{"compound": "GaN (gallium nitride)", "system": "Ca–Sn defect pair (Ca_{Ga}–Sn_{Ga}), charge +1, spin 1/2, about C1 symmetry, nucleus: Ca with 5 N at 2.19 to 2.96 Å, part of the defect, 2.24 Å from the atom with the most spin", "method": "DFT-HSE06", "CQ(⁴³Ca) [MHz]": -2.94, "asymmetry parameter of the electric-field-gradient (EFG) tensor": 0.80, "local spin population from Voronoi analysis [electrons]": 0.042, "s-orbital spin population in the atom's PAW sphere [electrons]": 0.005, "Np↑ − Np↓ in the atom's PAW sphere [electrons]": 0.012, "d-orbital spin population in the atom's PAW sphere [electrons]": 0.027}
{"compound": "the aqueous cleavage of the Si-O bond of SiF3-OSiH3 (a cluster model of SiO2) by OH⁻", "system": "6 further explicit waters, etchant at 1 mol/L, associative path", "method": "r2SCAN-D4/SMD//B3LYP-D4", "remark": "this method missed its lab check; the change with temperature is unreliable", "log₁₀(k_TST/s⁻¹) per bond (80 °C, [etchant] = 1 M)": 6.3}
{"compound": "aqueous conversion of [Pb(CH2N5)(OH)(H2O)3] (roughly square pyramidal, singlet, ligand bound by 1 ring N) to [Pb(CH2N5)(OH)(H2O)2] (seesaw, singlet, ligand bound by 1 ring N)", "system": "balanced by liquid water; ligand, in any protonation state: 5-aminotetrazolate", "method": "LC-ωPBE-D3(BJ)/SMD//B3LYP-D4 with no outer waters", "remark": "not checked against measurements", "standard Gibbs energy difference (products − reactants) at 25 °C [kJ mol⁻¹]": -12.5}
{"compound": "reaction Mo(CH2CHCH2)Cp(CO)2* → Mo(CH2CHCH2)Cp(CO)* + CO* on Mo(321) precovered with 10.8 O per nm²", "system": "in-plane cell area 1.67 nm²", "method": "harmonic transition-state theory on optB88-vdW//rev-vdW-DF2", "remark": "the same calculation in rev-vdW-DF2 missed its lab check on clean surfaces' barriers; an adsorbed state may be short-lived; it may split as it lands; the barrier may be far too high, as the path may not begin at the reactant's lowest pose; the saddle has no imaginary mode on a rigid slab; may be too fast, as any rise to the separated fragments isn't counted", "log10 k_fwd (s⁻¹) at 200 °C": -6.5, "log10 k_fwd (s⁻¹) at 300 °C": -3.7, "log10 k_fwd (s⁻¹) at 400 °C": -1.7}